First-principles data

At the r²SCAN with semicore states level, the 24 Ga atoms in amorphous InGaZnO$_{4}$ with a low mass density of 4.75 g cm⁻³ (defect-free, quenched sample 7) (remark: such values missed their lab check; a learned potential made the glass) shows a mean size of the quadrupole coupling C_Q of ⁷¹Ga (over all) of 18.4 MHz, a mean size of the quadrupole coupling C_Q of ⁷¹Ga (over the 18 bonded to 4 O) of 19.0 MHz and a mean size of the quadrupole coupling C_Q of ⁷¹Ga (over the 6 bonded to 5 O) of 16.7 MHz.
At the LAK on r²SCAN geometries level, the 72 Ga atoms in amorphous form of Ga$_{2}$O$_{3}$ (defect-free, quenched sample 1) (remark: such values missed their lab check; a learned potential made the glass) shows a mean size of the quadrupole coupling C_Q of ⁷¹Ga (over all) of 16.2 MHz, a mean size of the quadrupole coupling C_Q of ⁷¹Ga (over the 33 bonded to 4 O) of 16.8 MHz, a mean size of the quadrupole coupling C_Q of ⁷¹Ga (over the 34 bonded to 5 O) of 15.8 MHz and a mean size of the quadrupole coupling C_Q of ⁷¹Ga (over the 5 bonded to 6 O) of 14.5 MHz.
At the LAK on r²SCAN geometries level, amorphous In-Ga oxide (In:Ga = 1:1) (defect-free) (remark: such values missed their lab check; a learned potential made the glass) shows a mean size of the quadrupole coupling C_Q of ⁷¹Ga (highest of 4 quenched samples) of 17.6 MHz and a scatter (1σ) of the mean size of the quadrupole coupling C_Q of ⁷¹Ga (over 4 quenched samples) of 1.0 MHz.
At the r²SCAN level, the 12 Ga atoms in amorphous In-Ga-Zn oxide (In:Ga:Zn = 1:1:4) (defect-free, quenched sample 4) (remark: such values missed their lab check; a learned potential made the glass) shows a mean size of the quadrupole coupling C_Q of ⁷¹Ga (over all) of 15.5 MHz.
According to r²SCAN, the 36 Ga atoms in amorphous phase of In-Ga-Zn-O with 1:3:2 cation stoichiometry (defect-free, quenched sample 7) (remark: such values missed their lab check; a learned potential made the glass) has a mean size of the quadrupole coupling C_Q of ⁷¹Ga (over all) of 14.4 MHz, a mean size of the quadrupole coupling C_Q of ⁷¹Ga (over the 28 bonded to 4 O) of 14.5 MHz and a mean size of the quadrupole coupling C_Q of ⁷¹Ga (over the 8 bonded to 5 O) of 13.7 MHz.
According to LAK on r²SCAN geometries, the 18 Ga atoms in amorphous phase of In-Ga-Zn-O with 1:1:2 cation stoichiometry (defect-free, quenched sample 6) (remark: such values missed their lab check; a learned potential made the glass) has a mean size of the quadrupole coupling C_Q of ⁷¹Ga (over all) of 16.1 MHz and a mean size of the quadrupole coupling C_Q of ⁷¹Ga (over the 16 bonded to 4 O) of 16.7 MHz.
At the LAK on r²SCAN geometries level, the 12 Ga atoms in amorphous phase of In-Ga-Zn-O with 2:1:3 cation stoichiometry (defect-free, quenched sample 2) (remark: such values missed their lab check; a learned potential made the glass) shows a mean size of the quadrupole coupling C_Q of ⁷¹Ga (over all) of 13.8 MHz, a mean size of the quadrupole coupling C_Q of ⁷¹Ga (over the 9 bonded to 4 O) of 12.3 MHz and a mean size of the quadrupole coupling C_Q of ⁷¹Ga (over the 3 bonded to 5 O) of 18.2 MHz.